Calculated properties

crystal  case  theory  remark  final-state component of the Al 2p3/2 CLS (referenced to the substrate line) [eV]
AlN (0001) face with adsorbed fluorine (F/top-layer Al atomic ratio = 0.75)  surface Al atom (bonded to 3 N, and to C of the adsorbate; 1.7 Å below the adsorbate-free surface's top heavy atom; one of 2 alike) beside intact adsorbed AlMe3, coverage 1.00 per nm²  r²SCAN ΔSCF on r²SCAN+rVV10 geometries  its lab check passed, but had no case like this; the slab has an unscreened polarization field; a bond of the surface opens  0.08